Ti on Hf's site in a stack of amorphous HfO2 between TiN(001) electrodes, at interface 1, 2.1 Å away from the last atomic plane of the electrode, bonded to 1×N and 5×O, 8.6×10¹³ cm⁻² by r²SCAN (remark: one site in one model; not checked against measurements) => formation energy at the electrode's Fermi level (against hcp Ti and hcp Hf) 0.75 eV
O vacancy in a stack of amorphous SiO2 sandwiched between Ru(0001) electrodes, with an excess of 1.1 O per nm², amorphous SiO2 region, 6.4 Å away from the last atomic plane of the electrode at interface 2, bonded to 2×Si, 10.5×10¹³ cm⁻² by HSE (remark: one site in one model; run without spin; not checked against measurements) => formation energy at the electrode's Fermi level (against O2 molecules) 5.55 eV, scavenging energy to move this site's O into the electrode (negative if favourable) (between the electrode's inner atoms) 6.71 eV, energy to move this site's O to the nearer interface (negative if favourable) 2.68 eV
O interstitial in an W(110)-electroded amorphous HfO2 stack, located in the electrode at a distance of 3.4 Å from interface #1, areal concentration 8.8×10¹³ cm⁻² by r²SCAN (remark: one site in one model; includes a wider rearrangement of the stack; not checked against measurements) => formation energy at the electrode's Fermi level (against O2 molecules) 0.17 eV
Si on Mo's site in a stack of monoclinic HfO2(010) between Mo(110) electrodes with 5.6 more O per nm², topmost electrode plane facing the oxide at interface 1, 9 Mo + 2 O ligands, Ns = 9.4×10¹³ cm⁻² by GGA-PBEsol (remark: one site in one model; includes another atom's leaving its site; includes a wider rearrangement of the stack; not checked against measurements) => formation energy at the electrode's Fermi level (against Si and bcc Mo) -0.81 eV
La on Zr's site in a stack of orthorhombic Hf0.5Zr0.5O2 between W(001) electrodes with 6.0 more O per nm², 8.0 Å from the electrode's outer plane at interface 1, in the orthorhombic Hf0.5Zr0.5O2, at a site bonded to 7 O, 7.5×10¹³ per cm² by r²SCAN (remark: one site in one model; not checked against measurements) => formation energy at the electrode's Fermi level (against double hcp La and hcp Zr) 0.82 eV
N vacancy in TiN(001)/a-ZrO2/TiN(001) with Δn_O = +5.2 nm⁻², electrode side of interface 1, 4.3 Å from the interface, 6 Ti neighbours, 8.6×10¹³ /cm² by r²SCAN (remark: one site in one model; not checked against measurements) => formation energy at the electrode's Fermi level (against N2 molecules) 3.19 eV
La on Hf's site in a stack of monoclinic HfO2(001) between Ti3AlC(001) electrodes, interface 1, m-HfO2 side, 5.3 Å from the electrode's surface plane, site bonded to 7 O, 7.5×10¹³ /cm² by LAK (remark: one site in one model; far spins add noise; not checked against measurements) => formation energy at the electrode's Fermi level (against double hcp La and hcp Hf) 0.43 eV